amorphous Si3N4 with 4.3 NH2 and 4.3 NH per nm², phenol adsorbed, 1.16 nm² cell, gas at 10 Pa / transition-state theory on HSE06-D3(BJ)//r2SCAN+rVV10 (remark: not checked against measurements; one patch of a glass that a learned potential made; the slab has a lower form) / log10 of the equilibrium fractional coverage by the intact molecule, ignoring reactions (250 °C): -2.9
amorphous SiO2 with a methylated surface, used as a model of SiOCH, having 2.8 Si-CH3 and 1.4 OH per square nanometer, tricarbonyl(trimethylenemethane)ruthenium adsorbed on a full inhibitor layer of HCOOH (bound by HCOOH + OH* → CHO2* + H2O; 1.4 per nm²), less one molecule per cell,, cell footprint 1.45 nm², gas pressure set to 10 Pa / transition-state theory on r2SCAN+rVV10 (remark: not checked against measurements; one patch of a glass that a learned potential made; the slab may have a lower form; with estimated vibrations) / log10 of the equilibrium fractional coverage by the intact molecule, ignoring reactions (250 °C): -9.3
clean (110) surface of tungsten, bis(diethylamino)silane adsorbed on a full inhibitor layer of butanethiol (bound by BuSH → C4H9* + S* + ½ H2; 2.7 per nm²), less one molecule per cell,, cell footprint 1.48 nm², gas pressure set to 10 Pa / transition-state theory on optB88-vdW//r2SCAN+rVV10 (remark: not checked against measurements; with estimated vibrations) / log10 of the equilibrium fractional coverage by the intact molecule, ignoring reactions (250 °C): 0.0
clean (0001) surface of ruthenium, H2 adsorbed on a full inhibitor layer of (dimethylamino)trimethylsilane (bound by SiMe3(NMe2) → SiC5H14N* + ½ H2; 1.9 per nm²), cell footprint 1.57 nm², gas pressure set to 10 Pa / transition-state theory on rev-vdW-DF2//r2SCAN+rVV10 (remark: r2SCAN+rVV10 missed its lab check on layers' densities and losses; includes a rearrangement of the surface; the adsorbed molecule has a nearly broken bond) / log10 of the equilibrium fractional coverage by the intact molecule, ignoring reactions (250 °C): -9.0
amorphous Al2O3 with 7.2 OH per nm², MoCl5 adsorbed on a full inhibitor layer of ethanethiol (bound by EtSH + OH* → C2H5S* + H2O; 4.5 per nm²), 1.11 nm² cell, gas at 10 Pa / transition-state theory on rev-vdW-DF2//r2SCAN+rVV10 (remark: not checked against measurements; one patch of a glass that a learned potential made; the slab has a lower form; with estimated vibrations) / log10 of the equilibrium fractional coverage by the intact molecule, ignoring reactions (400 °C): -8.3
clean (110) surface of molybdenum, MoO2Cl2 adsorbed on a full inhibitor layer of aniline (bound by aniline → C6H6N* + ½ H2; 2.6 per nm²), cell footprint 1.54 nm², gas pressure set to 10 Pa / transition-state theory on optB88-vdW//r2SCAN+rVV10 (remark: not checked against measurements; the adsorbed precursor is ionized, so this holds only at about one per cell; with estimated vibrations) / log10 of the equilibrium fractional coverage by the intact molecule, ignoring reactions (400 °C): -4.7
clean TiN (100) facet, 1,2-ethanedithiol adsorbed, cell footprint 1.16 nm², gas pressure set to 10 Pa / transition-state theory on r2SCAN+rVV10 (remark: not checked against measurements; its electronic state is in doubt) / log10 of the equilibrium fractional coverage by the intact molecule, ignoring reactions (250 °C): -2.2